First-principles data

1. Ti3ZrHfN5 (R3m), carbon replacing nitrogen (C_N) (site 3 of 5), 20% C-doped: LDA density of states within about 0.4 eV of the Fermi energy 0.357 states/eV per atom
2. Nb2Hf2S7Te (Cm), arsenic replacing sulfur (As_S) (site 2 of 7), 1/14 substitution: HSE06+D3(BJ) density of states within about 0.4 eV of the Fermi energy 0.330 states/eV per atom
3. FeMnCaC2 (Fdd2): r²SCAN (remark: doubtful) density of states within about 0.4 eV of the Fermi energy 0.426 states/eV per atom, spin polarisation in the vicinity of the Fermi level -21.36 %, maximum local spin moment 1.706 Bohr magnetons
4. Sr2Mg2ZnCu3Si4 (Cm): GGA-PBEsol density of states within about 0.4 eV of the Fermi energy 0.375 states/eV per atom, ΔH_mix relative to SrMgZn2Si2 (P-3m1) and SrMgCu2Si2 (P-3m1) 2.208 meV/atom
5. Ti2TaSiC4 (P3m1), germanium replacing carbon (Ge_C) (next to 3 Si and 1 Ta), 1/16 substitution: r²SCAN density of states within about 0.4 eV of the Fermi energy 0.228 states/eV per atom
6. TiBrClI (P2_1/m): LDA (remark: doubtful: the cell's symmetry or starting geometry may have kept it from a lower structure) density of states within about 0.4 eV of the Fermi energy 1.188 states/eV per atom, spin polarisation in the vicinity of the Fermi level 11.24 %, maximum local spin moment 0.116 Bohr magnetons
7. ZnCo4Si3 (R3): LDA density of states within about 0.4 eV of the Fermi energy 0.817 states/eV per atom, spin polarisation in the vicinity of the Fermi level -1.15 %, maximum local spin moment 0.024 Bohr magnetons
8. Zr5Pb3Se (P63/mcm), neutral Pb interstitial, 36-atom cell: r2SCAN+SOC density of states within about 0.4 eV of the Fermi energy 0.465 states/eV per atom
9. Co3Fe5B8 (Pmm2): r²SCAN density of states within about 0.4 eV of the Fermi energy 0.572 states/eV per atom, spin polarisation in the vicinity of the Fermi level -26.51 %, maximum local spin moment 1.730 Bohr magnetons
10. SnGe7 (Imm2), neutral Ge-on-Sn antisite, 32-atom cell: LDA density of states within about 0.4 eV of the Fermi energy 0.071 states/eV per atom
11. NbO (Pm-3m), aluminum replacing niobium (Al_Nb), 1/12 substitution: GGA-PBEsol density of states within about 0.4 eV of the Fermi energy 0.359 states/eV per atom
12. Pt2Ca3Ge3 (P2_1/m), neutral calcium vacancy defect (v_Ca) (9-fold site), supercell size: 32 atoms: r²SCAN density of states within about 0.4 eV of the Fermi energy 0.472 states/eV per atom
13. TiAl2 (I4/mmm), Hg substituting for Al, 1 in 18: WC density of states within about 0.4 eV of the Fermi energy 0.657 states/eV per atom
14. BaYCo4P4 (P4/mmm): GGA-PBEsol density of states within about 0.4 eV of the Fermi energy 0.735 states/eV per atom
15. Cr3Fe3GeAs2 (P31m): HSE density of states within about 0.4 eV of the Fermi energy 0.291 states/eV per atom, spin polarisation in the vicinity of the Fermi level 15.65 %, maximum local spin moment 3.620 Bohr magnetons
16. MgRh4NiIn2 (P4/mmm), neutral Ni-on-Mg antisite, 32-atom cell: GGA-PBEsol density of states within about 0.4 eV of the Fermi energy 0.828 states/eV per atom, spin polarisation in the vicinity of the Fermi level -38.20 %, net spin magnetisation per cell 8.984 Bohr magnetons, maximum local spin moment 0.889 Bohr magnetons
17. Si4Sn3Ge (P-43m): LAK density of states within about 0.4 eV of the Fermi energy 0.007 states/eV per atom
18. ZrY2Sb3 (I4/mmm), phosphorus replacing antimony (P_Sb) (next to 2 Y and 4 Zr), 1/15 substitution: LDA density of states within about 0.4 eV of the Fermi energy 0.289 states/eV per atom
19. MgZr4N5 (I4/m), neutral Zr vacancy, 30-atom cell: GGA-PBEsol density of states within about 0.4 eV of the Fermi energy 0.186 states/eV per atom
20. In3GaBi4 (P-43m), Zn substituting for Ga, 1 in 4: MS-B86bl density of states within about 0.4 eV of the Fermi energy 0.434 states/eV per atom
21. FeTa2K3O9 (P-3m1), neutral tantalum vacancy defect (v_Ta), supercell size: 30 atoms: GGA-PBEsol (remark: doubtful: the cell isn't fully relaxed) density of states within about 0.4 eV of the Fermi energy 0.379 states/eV per atom, spin polarisation in the vicinity of the Fermi level -55.99 %, net spin magnetisation per cell 11 Bohr magnetons, maximum local spin moment 2.084 Bohr magnetons
22. SnSi5C2Ge4 (P3m1), neutral germanium vacancy defect (v_Ge) (site 3 of 4), supercell size: 36 atoms: r2SCAN+SOC density of states within about 0.4 eV of the Fermi energy 0.180 states/eV per atom
23. La2MgGe2 (P4/mbm), neutral germanium vacancy defect (v_Ge), supercell size: 30 atoms: r2SCAN+SOC density of states within about 0.4 eV of the Fermi energy 0.412 states/eV per atom
24. Al9CuAgTi (P4mm), neutral aluminum vacancy defect (v_Al) (next to 2 Ag, 8 Al and 2 Cu), supercell size: 24 atoms: LDA density of states within about 0.4 eV of the Fermi energy 0.425 states/eV per atom